formula & symmetry & system & theory & remark & electron work function [eV] & observed \\
\hline
CoSi2 & - & (110) film, about 9 Å thick, with Mo for the outermost Si & GGA-PBEsol & - & 5.12 & - \\
Nb2W3 & C2/m, No. 12 & (110) face, 12.8 Å film & GGA-PBEsol & - & 4.39 & - \\
ScTaC2 & R-3m, No. 166 & (11-20) face, 9.5 Å film & r2SCAN+SOC & - & 3.59 & - \\
AgBiPCl & R3m & sheet, 2 layers & rev-vdW-DF2 & doubtful & 3.79 & - \\
LiNb2O5 & Pmmn, No. 59 & (010) face, 12.1 Å film & GGA-PBEsol & - & 3.39 & - \\
AlFe2Si & Fm-3m, No. 225 & (110) face, 7.9 Å film & GGA-PBE & doubtful & 4.84 & - \\
ZrSi2 & Cmcm, No. 63 & (001) face, 9.1 Å film & GGA-PBEsol & - & 4.35 & ZrSi2 (Cmcm): work function = 3.8 eV (298 K) \\
Ti2O3 & R-3c, No. 167 & (0001) face, 9.2 Å film & r²SCAN & - & 3.41 & Ti2O3 (R-3c): work function = 3.9 eV (single crystal, (10-12) face, UHV cleaved) \\
MoWSi4 & Cmmm & (100) surface, 6.8 Å film & LDA & - & 4.49 & - \\
CoCu2 & Fm-3m, No. 225 & (110) face, 3.9 Å film & GGA-PBE & - & 4.42 & - \\
Ru2Ni & P-3m1, No. 164 & (11-20) face, 6.6 Å film & AM05 & - & 4.13 & - \\
Ta2NbC3 & I4/mmm & (001) surface, 6.7 Å film & GGA-PBEsol & - & 3.59 & - \\
MnP-type NiSi & Pnma, No. 62 & (100) face, 10.2 Å film & GGA-PBEsol & - & 4.89 & NiSi (Pnma): work function = 4.84 eV \\
hexagonal MoP & - & (11-20) face, 11.2 Å film & GGA-PBE & - & 4.69 & - \\
Zn2C & P42/mnm & (001) surface, 8.2 Å film & optB86b-vdW & - & 4.68 & - \\
PtCu & - & (11-20)-cut slab, about 10 Å thick ({110} on the underlying cubic axes), with Ag for the outermost Cu & GGA-PBE & - & 4.64 & - \\
Mo3B2 & P4/mbm, No. 127 & (100) face, 6.0 Å film & GGA-PBE & - & 4.51 & - \\
TiNiCu & I4mm, No. 107 & (110) face, 4.4 Å film & GGA-PBE & - & 4.32 & - \\
NiCdSn2 & - & (10-10)-cut slab, about 7 Å thick (on the ordered crystal's own axes), with Pb for the outermost Sn & GGA-PBE & - & 3.88 & - \\
ordered BiTe0.5Se0.5 & R-3m, No. 166 & (11-20) face, 9.4 Å film & GGA-PBEsol & - & 3.91 & - \\
Ba3LaAs2 & Immm, No. 71 & (100) face, 9.3 Å film & r²SCAN & - & 2.19 & - \\
SiC & P63/mmc, No. 194 & (11-20) face, 7.1 Å film & revPBE & - & 5.04 & SiC (phase not stated): work function = 3.5 eV (thermionic emission) \\
CoAg & P-6m2, No. 187 & (11-20) face, 9.2 Å film & LDA & - & 4.65 & - \\
Ag2PdSn & Pmmn, No. 59 & (100) face, 9.2 Å film & LDA & - & 4.94 & - \\
Fe5Ni & R-3m, No. 166 & (11-20) face, 7.8 Å film & GGA-PBE & - & 4.10 & - \\
fluorite-type NiSi2 & - & (111) face, 9.3 Å film & GGA-PBEsol & - & 4.55 & NiSi2 (Fm-3m): work function = 5.03 eV \\
HfW5N6 & P-31m, No. 162 & (10-10) face, 8.6 Å film & GGA-PBE & - & 4.10 & - \\
HfSnS2Se2 & - & neutral Hf vacancy in a sheet, 36-atom cell & GGA-PBE & doubtful & 6.00 & - \\
TaSi2 & - & (0001) film, about 9 Å thick, with Zr for the outermost Ta & GGA-PBEsol & - & 3.46 & - \\
PtCuAl4 & I422, No. 97 & (100) face, 12.2 Å film & GGA-PBE & - & 4.07 & - \\
CoRu & P4/mmm, No. 123 & (110) face, 7.2 Å film & r2SCAN+rVV10 & doubtful & 4.71 & - \\
NbWCN & P3m1, No. 156 & (11-20) face, 7.3 Å film & GGA-PBEsol & - & 4.39 & - \\